[DFT-r2SCAN] Ti₃Fe₉Ge₄ in Pm3̄m: formation energy = -0.2 eV/atom